| Formula | Case | Functional | Remark | Shift of the vacuum level from the unmodified surface, relative to the potential deep in the slab [eV] |
|---|---|---|---|---|
| GaN(0001), with NH2 on three in four of the top Ga atoms and NH3 on the rest, after adsorbing 1.0 HF per nm² | 1.05 nm² cell | r²SCAN+rVV10 | the polar slab has an unscreened field | -0.13 |